[DFT (r2SCAN)] a-InGaZnO4 obtained at a quenching rate of 270 K ps⁻¹, O atom (bonded to 2 In, 1 Ga and 1 Zn; 3.57 Å from the defect) at an O vacancy (charge +2; the missing O was bonded to 2 In and 1 Zn; nearest metals Zn at 2.0 Å, In at 2.5 Å, In at 2.6 Å, Zn at 2.8 Å and Zn at 3.0 Å) (remark: not checked against measurements; a learned potential made the glass; includes a lasting rearrangement of the glass; without the cell's charged background, about 0.2 eV higher per unit of positive charge; with the core hole its sign may differ): initial-state oxygen 1s core-electron binding energy minus its mean value in the film without defects = 0.44 eV, initial-state ΔBE(O 1s) vs. the same atom without the defect = 0.09 eV